{"formula": "CoCuAs", "sg": "F-43m, #216", "xc": "r²SCAN", "formation energy [eV per atom]": 0.11}
{"formula": "FeSi", "sg": "Pm-3m", "xc": "revTPSS", "formation energy [eV per atom]": -0.65, "expt.": "FeSi (P213): formation enthalpy = -76.9 kJ/mol (298 K)"}